First-principles data

| formula | case | theory | remark | shortest interfacial F-Ti bond, adsorbate F to substrate Ti [Å] |
|---|---|---|---|---|
| F₂ adsorbed on bare Ti-terminated TiN(111) | coverage 1.08 per nm², reacted: split into 2 × F (on Ti), 1 F-F bond opened | vdW-DF2 | the program warned about an electronic state | 2.16 |